Crystal  Method  Remark  Electron Schottky barrier [eV]  Hole Schottky barrier [eV]
ScAl₃(100) [Pm-3m] contact to ZnF₂(100) [P4₂/mnm], coincidence cell 2  r2SCAN+rVV10 with HSE06 band edges  this method failed a lab check: a barrier's change between two metals on one substrate  1.10  5.05